{"compound": "hexagonal TiWB4", "space_group": "P6/mmm, no. 191", "method": "r2SCAN", "density [g/cm³]": 8.88, "energy above competing phases [meV/atom]": 123, "cohesive energy [eV/atom]": 6.84, "states at Fermi level [per eV per atom]": 0.33}
{"compound": "trigonal zinc tantalate", "space_group": "P-31m, no. 162", "method": "r2SCAN", "density [g/cm³]": 8.34, "cohesive energy [eV/atom]": 6.52}
{"compound": "AgGaTe2", "space_group": "I-42d", "method": "r2SCAN+rVV10", "density [g/cm³]": 5.96, "energy above competing phases [meV/atom]": -25, "cohesive energy [eV/atom]": 3.10, "experiment": "density 6.05 g/cm³ (chalcopyrite, X-ray), cohesive energy 2.81 eV per atom (heat of atomization)"}
{"compound": "K5Tl(IO3)6", "space_group": "P3", "method": "r2SCAN", "density [g/cm³]": 4.50, "energy above competing phases [meV/atom]": 2, "cohesive energy [eV/atom]": 3.10}
{"compound": "cubic KRaAs", "space_group": "F-43m, no. 216", "method": "r2SCAN+rVV10", "density [g/cm³]": 4.57, "energy above competing phases [meV/atom]": -26, "cohesive energy [eV/atom]": 2.78}
{"compound": "tetragonal HoNi2P2", "space_group": "I4/mmm, no. 139", "method": "r2SCAN", "density [g/cm³]": 8.32, "energy above competing phases [meV/atom]": -7, "states at Fermi level [per eV per atom]": 0.29}
{"compound": "K3BiAs6Se12", "space_group": "P-3", "method": "r2SCAN+rVV10", "density [g/cm³]": 4.56, "energy above competing phases [meV/atom]": -14, "cohesive energy [eV/atom]": 3.05}
{"compound": "L12 NbRh3", "method": "r2SCAN+rVV10", "density [g/cm³]": 11.64, "energy above competing phases [meV/atom]": 7, "cohesive energy [eV/atom]": 6.64, "states at Fermi level [per eV per atom]": 0.49}
{"compound": "orthorhombic ScRe2SiC", "space_group": "Cmcm, no. 63", "method": "r2SCAN", "density [g/cm³]": 10.22, "energy above competing phases [meV/atom]": 96, "cohesive energy [eV/atom]": 6.68, "states at Fermi level [per eV per atom]": 0.43}
{"compound": "tetragonal CoMnFe2N4", "space_group": "I-42m, no. 121", "method": "r2SCAN", "density [g/cm³]": 5.54, "energy above competing phases [meV/atom]": 93, "cohesive energy [eV/atom]": 4.70, "states at Fermi level [per eV per atom]": 0.34}
{"compound": "cubic Hg4SF6", "space_group": "Fd-3m, no. 227", "method": "r2SCAN", "density [g/cm³]": 8.50, "energy above competing phases [meV/atom]": 20, "cohesive energy [eV/atom]": 2.30}
{"compound": "tetragonal ThSnF8", "space_group": "P4bm, no. 100", "method": "r2SCAN+rVV10", "density [g/cm³]": 5.59, "energy above competing phases [meV/atom]": 55, "cohesive energy [eV/atom]": 5.20}
{"compound": "monoclinic BiSF", "space_group": "P21/m, no. 11", "method": "r2SCAN+rVV10", "density [g/cm³]": 7.86, "energy above competing phases [meV/atom]": 8, "cohesive energy [eV/atom]": 3.60}
{"compound": "orthorhombic cesium stannate", "space_group": "Cmcm, no. 63", "method": "vdW-DF-cx", "density [g/cm³]": 5.72, "energy above competing phases [meV/atom]": -56}
{"compound": "orthorhombic HoPt", "space_group": "Pnma, no. 62", "method": "r2SCAN", "density [g/cm³]": 13.90, "states at Fermi level [per eV per atom]": 0.53}
{"compound": "tetragonal Cs2Li3InO4", "space_group": "P42/nnm, no. 134", "method": "r2SCAN", "density [g/cm³]": 4.79, "cohesive energy [eV/atom]": 3.71}